First-principles data

crystal & theory & Mo-O bond length in the transition state (breaking bond) [Å] & abs(ν_imag) at the TS, rigid slab [cm-1] & net atomic Bader charges summed over the adsorbate in the transition state [e] & ZPE correction to the forward barrier [eV] \\
\hline
MoO2F2(ads) → MoOF2(ads) + O(ads) on the Mo(111) surface & rev-vdW-DF2 & 2.77 & 167 & -2.44 & -0.03 \\